First-principles data

| compound | system | method | remark | result |
|---|---|---|---|---|
| hydroxylated (101) surface of α-cristobalite SiO2, 4.9 OH nm⁻², all single silanols | reaction O-Mo(NtBu)2(NMe2)* + H2S → O-Mo(NtBu)2(SH)* + HNMe2 (co-reactant's ligand exchange; following O-H* + Mo(NtBu)2(NMe2)2 → O-Mo(NtBu)2(NMe2)* + HNMe2; the grafted Mo is bonded to one O of the surface), 1.63 nm² cell | HSE06-D3(BJ)//r2SCAN+rVV10 | r2SCAN+rVV10 missed its lab check on barriers | reaction barrier starting from an intermediate, E_act 0.44 eV; transition-state energy relative to the separated reactants -0.18 eV; reverse barrier from an intermediate 0.62 eV; max(E_j − E_i) over all states i and later states j of the reaction path, including the desorbed state 0.76 eV |
| clean Si(001)-(2×1) | reaction SnCl4(g) → SnCl3* + Cl* (dissociative adsorption; the two halves go to the two atoms of one dimer) at whichever two nearby dimer atoms give the lowest path (bare Si and bare Si), 2.36 nm² cell | r2SCAN+rVV10 | this method missed its lab check on barriers; no saddle was found | forward barrier from the beginning of the reaction path 0.00 eV |
| otherwise clean silicon (001)-(2×1) surface | reaction I* + H* → HI(g) (recombinative desorption) at the two atoms of one dimer (Ge-I and Ge-H), 2.36 nm² cell | r2SCAN+rVV10 | this method missed its lab check on barriers | energy barrier 1.76 eV; energy barrier of the reverse surface reaction, from adsorbed products 0.02 eV; max(E_j − E_i) over all states i and later states j of the reaction path, including the desorbed state 2.31 eV |